DFT (r2SCAN) run on orthorhombic Al3 As1 In3 P5 (Pmm2) finished: average electron effective mass = 0.33 m₀
DFT (PBEsol) run on In2GaAl2Sb5 (Cm) finished: average electron effective mass = 0.03 m₀